Calculated properties

Formula & Space group & System & Method & Remark & Result \\
\hline
LaPdCuSn2 & P21/m & (010) surface, 8.9 Å film & mBEEF & - & density of states within about 0.2 eV of the Fermi level 0.600 states/eV per atom \\
TiAl$_5$ & Cmmm, #65 & (010) surface plane, 12.5 Å film & DFT-HSE06 & - & density of states within about 0.2 eV of the Fermi level 0.393 states/eV per atom \\
PdAu$_2$Sn$_4$ & C2/m, #12 & (010) surface plane, 8.3 Å film & HSE12s & - & density of states within about 0.2 eV of the Fermi level 0.437 states/eV per atom \\
Zr$_4$CoPd & P4/mcc, #124 & (101) surface plane, 6.2 Å film & HSE12 & - & density of states within about 0.2 eV of the Fermi level 0.577 states/eV per atom \\
Mg$_6$In$_2$N & Fm$\bar{3}$m, #225 & - & vdW-DF3-opt1 & - & density of states within about 0.2 eV of the Fermi level 0.455 states/eV per atom \\
CrPdAs & Pnma, #62 & (010) surface plane, 3.8 Å film & DFT-HSE06 & - & density of states within about 0.2 eV of the Fermi level 0.243 states/eV per atom; spin polarisation near the Fermi level -12.25 %; largest spin moment on one atom 3.851 μB \\
VNi$_3$ & Pmmn, #59 & (100) surface plane, 8.1 Å film & HSE12s & - & density of states within about 0.2 eV of the Fermi level 0.579 states/eV per atom \\
Ba5Ca & Amm2 & (010) surface, 8.5 Å film & DFT-r2SCAN & doubtful: the cells may differ in a second way, such as a distortion that only some of them made, so their differences needn't come from the stated change & density of states within about 0.2 eV of the Fermi level 1.587 states/eV per atom \\